compound & space group & case & method & result \\
\hline
tetragonal CaPd₄Al₈ & I4/mmm & - & r2SCAN meta-GGA & λ_dip (reflectance) 580 nm; reflectivity at the dip wavelength 49 % \\
EuSnI4 & P2/m & 119Sn Mössbauer spectrum & r2SCAN+rVV10 & Sn IS vs. CaSnO₃ or SnO₂ 4.05 mm/s; quadrupole splitting ΔEQ of Sn -0.06 mm/s; tin electric field gradient (Vzz) 0.62 ×10²¹ V/m²; ηQ(Sn) 0.83 \\
Ba3Gd(BO3)3 & R-3 & - & r2SCAN meta-GGA & μ0M 0.35 T \\
monoclinic Zn₃Co₃(AsO₄)₄ & P2₁/c & - & r2SCAN+U & E above hull 37 meV/atom; calculated density 4.81 g/cm3 \\
tetragonal Li₂Sn₅ & P4/mbm & - & r2SCAN meta-GGA & σ_abs/V for a small spherical nanoparticle in water at λ = 400–700 nm 5.7 μm²/μm³; σ_abs/V for a small spherical nanoparticle in water at λ = 700–1350 nm 1.5 μm²/μm³ \\
hexagonal Ta₃SnB₂ & P6₃/mmc & - & r2SCAN meta-GGA & avg. Bader vol. (Ta) 13.7 Å³; avg. Bader vol. (Sn) 23.5 Å³; avg. Bader vol. (B) 12.1 Å³ \\
rhombohedral Pd₃AuSn₆ & R-3m & - & r2SCAN meta-GGA & (ρλ)_max (worst transport axis) 23.0 ×10⁻¹⁶ Ω m² \\
monoclinic Y₃TiO₅(OH)₃ & P2₁/m & - & r2SCAN shifted to the HSE06 gap & b-axis refractive index at 589 nm 1.90; principal refractive index at 589 nm (33° from a) 1.91; 589 nm refractive index for polarization 18° off the c-axis 1.92 \\
orthorhombic Y₂As & Cmcm & - & r2SCAN+rVV10 & Drude plasma frequency 3.03 eV; rms band velocity at the Fermi level 3.74 ×10⁵ m/s; resistivity–mean free path product (ρλ) 21.5 ×10⁻¹⁶ Ω m²; minimum plasma frequency 2.24 eV; max. plasma freq. 3.81 eV; electrical resistivity times electron mean free path (ρ·λ) for transport along the best axis 15.1 ×10⁻¹⁶ Ω m² \\
triclinic C₁₀H₇Cl₂NO & P-1 & - & r2SCAN+rVV10 & bandgap pressure coefficient αP -159 meV/GPa; calculated band-gap deformation potential dE_g/d ln V 1.98 eV; calculated derivative of the smallest direct gap with respect to ln V 1.69 eV; K 12.4 GPa \\
monoclinic Mg₃Au₇ & C2/m & - & r2SCAN meta-GGA & calculated band gap including spin-orbit coupling 0.00 eV \\
BiInBr6 & C2 & - & r2SCAN+rVV10 & NN In–Br separation 2.69 angstrom; NN Bi–Br separation 2.86 angstrom \\
tetragonal FeON & I4/mmm & - & r2SCAN shifted to the HSE06 gap & refractive index at 589 nm (E ⊥ c) 2.12; refractive index n in the crystallographic c direction at λ = 589 nm 8.66 \\
tetragonal La₂OsAgC & P4/mmm & - & r2SCAN meta-GGA & (ρλ)_max (worst transport axis) 19.3 ×10⁻¹⁶ Ω m² \\
Rb3Bi2Cl9 & P321 & - & r2SCAN+rVV10 & density of states effective mass for electrons 1.5 m_0; conduction band effective density of states Nc at 300 K 4.4e+19 cm⁻³; energy separation to the next conduction band 0.00 eV; mh 1.3 m_0; valence-band density-of-states effective mass 2.3 m_0; Nv at 300 K 8.8e+19 cm⁻³ \\
tetragonal KAg₂AmTe₄ & I4mm & - & r2SCAN+rVV10 & DOS at the Fermi level 0.47 per eV per atom \\